r2SCAN run on cubic Nb₆SnTe (space group Pm3̄) finished: cell volume per atom = 18.4 Å^3/atom